Simulation summary

ZnPbF6 [P-3] by hybrid DFT (HSE06) → calculated direct band gap 2.729 eV
EuIrPb [P4/nmm], at 4 GPa by PBEsol+SOC → calculated bandgap 0.00 eV
CrCu4 [I4/m, no. 87] by WC → near-Fermi-level density of states (DOS, window half-width ≈ 0.2 eV) 0.564 states/eV per atom, spin polarisation near the Fermi level 34.72 %, largest on-site spin moment 2.951 μ_B
UIrGe2 [Immm, no. 71] by DFT (PBEsol) → mean atomic volume 18.4 Å³ per atom
CaPt2ZnGe [P4/nmm] by PET-OMat-S (machine-learned potential) → VRH shear modulus G 24.92 GPa, VRH Young's modulus 69.10 GPa, C11 123.1 GPa, C12 71.57 GPa, C13 101.0 GPa, C33 161.3 GPa
Ru7Co3 [P-6m2, no. 187] by PET-OMat-S (machine-learned potential) → C44 131.2 GPa, VRH Poisson's ratio 0.249, aggregate compressional wave velocity VP 6.267 km/s, transverse elastic wave velocity in the polycrystal 3.625 km/s, Debye temperature derived from elastic moduli 510.0 K
Sc6AsN5 [P31m] by DFT (PBEsol) → mean atomic volume 15.4 Å³ per atom
IrSb3Se3S5 [Cm, no. 8] by rev-vdW-DF2 → near-Fermi-level density of states (DOS, window half-width ≈ 0.4 eV) 0.400 states/eV per atom
Fe4Ir2GaGe [P-4m2, no. 115] by PBEsol+SOC → near-Fermi-level density of states (DOS, window half-width ≈ 0.2 eV) 0.565 states/eV per atom, largest on-site spin moment 2.772 μ_B, max. abs. orbital moment on a single atom 0.087 μ_B
Mg2Mn2S3Se [Cm, no. 8], +1% axial strain in the [001] direction by DFT (PBEsol) → largest on-site spin moment 4.086 μ_B, E(ε) − E(0) 0.369 meV per atom, uniaxial stress σ (positive in tension) 0.570 GPa
SiSn [I-4] by GFN1-xTB (tight binding) → C44 34.93 GPa, VRH Poisson's ratio 0.331, calculated Vickers hardness (empirical relation) 3.803 GPa, aggregate compressional wave velocity VP 4.681 km/s, transverse elastic wave velocity in the polycrystal 2.352 km/s, Debye temperature derived from elastic moduli 262.5 K
Fe2WCSn [P4/mmm], +2% biaxial strain in the (001) plane by DFT (LDA) → near-Fermi-level density of states (DOS, window half-width ≈ 0.2 eV) 0.756 states/eV per atom, spin polarisation near the Fermi level -34.39 %, largest on-site spin moment 1.580 μ_B, local orbital moment on the most magnetic species 0.081 μ_B, E(ε) − E(0) 10.55 meV per atom, average in-plane stress (σxx + σyy)/2 (tensile > 0) 7.959 GPa
Mo2Ta2S3Te5 [P3m1, no. 156], with the lattice vectors of Mo2V2S3Te5 by DFT (LDA) → near-Fermi-level density of states (DOS, window half-width ≈ 0.4 eV) 0.497 states/eV per atom, largest on-site spin moment 0.000 μ_B
Sn3PtSSe7 [Cm, no. 8] by r2SCAN+rVV10 → B0 36 GPa
BaSn2O5 [C2/m, no. 12] by DFT (PBEsol) → effective mass of electrons 0.27 m0
Cs2LiBiI6 [Fm-3m] by hybrid DFT (HSE06) → calculated direct band gap 3.133 eV